Calculated properties

[r2SCAN+rVV10] clean Ru(0001) surface, reaction Ru(EtCp)(dmpd) → C14H19Ru* + H* (by C-H scission; Ru(EtCp)(dmpd) = (2,4-dimethylpentadienyl)(ethylcyclopentadienyl)ruthenium) at a full inhibitor layer of acetylacetone (enol) (bound by Hacac → C5H7O2* + ½ H2; 2.5 per nm²), surface cell area 1.57 nm² (remark: the inhibitors move aside, over an unknown barrier): Bader partial charge on the reacting Ru atom in the transition-state structure = 0.10 e, Bader partial charge on the reacting C atom in the transition-state structure = -0.14 e, Bader partial charge on the reacting H atom in the transition-state structure = -0.09 e